First-principles data

According to DFT-LDA, a BC8 carbon(001) slab (8.9 Å film, hydrogen-capped) has an E_vac − E_VBM of 3.7 eV.